Computed values

ωB97X-D3(BJ) gives the reactant complex of the gas-phase ligand exchange Sn(N(CH3)2)4 + AlCl3 → Sn(N(CH3)2)3Cl + Al(N(CH3)2)Cl2 (singlet) an Al–N distance (bond formed in the reaction) of 1.94 Å and a MBO(Al–N) for the bond formed during the reaction of 0.66.
r2SCAN+rVV10 predicts that the band of the scissor of GeH2 bonded to two Ge (mixed with the scissor of GeH2 bonded to Ge; one mode per cell) at the reacting site after the step Ge2H6(g) → Ge2H5* + H* (at the two atoms of one dimer (bare Ge and bare Ge)) on bare Si(001)-2×1 (2.4 nm² cell) (remark: the product may have lower forms) has a ν̃_harm of 846 cm^-1 and a harmonic wavenumber after deuteration (H → D) of 603 cm^-1.
HSE06 at r2SCAN's lattice gives C_O–Cu_i in alpha-aluminum oxide [R-3c] (charge 0, C1 symmetry, local vibrational mode: the highest of 2) (remark: its lab check passed, but had no case like this) a ν_harm of 968 cm^-1.
HSE gives a Si dangling bond (backed by two Si and one Ge, a model of the Pb1 centre) with added O near the interface of SiO2 on Si0.75Ge0.25(001) coherently strained to Si (1.0 Å into the Si0.75Ge0.25 from interface 1) (remark: one site in one model; one charge is only metastable; a lower structure may be missing; the passivant also bonds to other atoms; its rebonding leaves an atom further out short of a bond; its depth differs with its charge; this method missed its lab check) a +1/0 trap level above the Si0.75Ge0.25 valence band edge of -0.02 eV.
PBE0-D3(BJ)//ωB97X-D3(BJ) predicts that the gas-phase protolysis Ni(EtCp)2 + HCOOH → Ni(EtCp)(HCOO) + EtCpH (EtCpH: 1-ethylcyclopentadiene) (remark: the same calculation in ωB97M-V missed its lab check on activation energies) has an enthalpy barrier at 298 K with respect to the free reactants on the triplet potential energy surface of 47.8 kJ/mol.
HSE gives S_C–C_i in 4H-silicon carbide [P6_3mc] (on the hexagonal site of C, net spin 1 μB at charge +1 and 0 μB at charge 0, in a metastable form at charge 0) (remark: such values missed their lab check) a reorganization energy in charge state +1, from the optimized geometry of charge state 0 of 0.58 eV, a Huang–Rhys factor S for relaxation in charge state +1 from the geometry of charge state 0 of 14, a 1D effective phonon energy ħΩ, charge +1, +1/0 CCD of 36 meV, a reorganization energy in charge state 0, from the optimized geometry of charge state +1 of 0.49 eV, a Huang–Rhys factor S for relaxation in charge state 0 from the geometry of charge state +1 of 9.7 and a 1D effective phonon energy ħΩ, charge 0, +1/0 CCD of 44 meV.
r2SCAN+rVV10 predicts that Ti(NMe2)4 adsorbed on hydroxylated bixbyite In2O3(111), with 3.4 bridging OH per nm² (coverage 0.56 per nm², intact) (remark: not checked against measurements; a bond of the surface opens) has an E_slab+ads − E_slab − E_ads,free of -1.81 eV.
DD-PBE0 on HSE06 geometries predicts that N on B's site in h-BN [P63/mmc] (at the measured lattice, charge -1, spin 1/2, about Cs symmetry, nucleus: B with 3 N at 1.42 to 1.45 Å, 5.25 Å from the atom with the most spin, mean of 2 alike) (remark: a lower, rearranged state exists) has an a_iso(¹¹B) of 0.83 MHz, an axial part b of the boron-11 hyperfine tensor (where A∥ = a + 2b) of 0.24 MHz, a nuclear quadrupole coupling constant of ¹¹B of 3.72 MHz and a spin-up minus spin-down electron count in the atom's Voronoi cell of 0.002 electrons.
r2SCAN+rVV10 predicts that the etch step *Zr + *NH2 + HF(g) → *Zr-F + NH3(g) (HF turning NH2 into NH3; once the site has reacted with 2 HF) on bare ZrN(100) (1.36 nm² cell) (remark: not checked against measurements; a better way to the gas may need less) has an overall activation energy with desorption included, taken as the largest climb from any state to a later one of 1.74 eV.
r²SCAN gives an O atom (bonded to 2 Ga; to 3 Ga without the defect; 1.55 Å from the defect) at interstitial H (charge -1; as a hydroxyl; nearest metals Ga at 2.2 Å, Ga at 2.7 Å, Ga at 2.7 Å, Ga at 2.8 Å and In at 3.0 Å) in amorphous phase of In-Ga-Zn-O with 1:4:1 cation stoichiometry (remark: not checked against measurements; a learned potential made the glass; metals trap two of the electrons, and in HSE06 such forms are almost never as stable as charge +1; includes a lasting rearrangement of the glass; without the cell's charged background, about 0.2 eV higher per unit of positive charge; with the core hole its sign may differ) an initial-state chemical shift of the O 1s binding energy from its mean in the defect-free film of -0.46 eV and an O 1s binding energy shift in the initial-state approximation, relative to the same atom without the defect of -0.46 eV.
LAK ΔSCF on r2SCAN geometries predicts that a Ga atom (with a share of the trapped electrons; neighbours O at 1.85, 1.90 and 1.90 Å; nearest metal Ga at 2.43 Å; 1.11 Å from the defect) at an O vacancy (charge 0; the missing O was bonded to 1 In and 2 Ga; nearest metals Ga at 1.1 Å, Ga at 1.7 Å, In at 2.6 Å, In at 3.0 Å and Zn at 3.3 Å) in amorphous phase of In-Ga-Zn-O with 2:1:1 cation stoichiometry (remark: not checked against measurements; a learned potential made the glass) has a Ga 2p core-level shift (CLS) from the mean Ga binding energy in the pristine film of -0.54 eV.
r2SCAN on HSE06 geometries gives Si on La's site next to interstitial O in hexagonal La2O3 [P-3m1] (charge 0, spin 1/2, about C1 symmetry, nucleus: O with 1 Si at 1.65 Å and 3 La at 2.59 to 3.15 Å, part of the defect, 2.2 Å from the atom with the most spin) (remark: this charge is never the stable one; in a test radical the isotropic part was over 25% off the all-electron value) a ¹⁷O isotropic hyperfine coupling constant of -85.9 MHz and an A_dip(¹⁷O) (A∥ = A_iso + 2A_dip) of -66.4 MHz.